First-principles data

[r2SCAN] Sr2BiZnO5 in Cmc21: atomic volume = 14.4 A^3/atom